Simulation summary

LAK on r²SCAN geometries predicts that a Ga atom (bonded to 4 O at 1.78 to 1.89 Å) in melt-quenched amorphous InGaZnO₄ (quench rate 270 K/ps) (melt-quench model no. 1, without defects) (remark: such values missed their lab check; a learned potential made the glass) has a NQCC C_Q for Ga-71 of -19.3 MHz.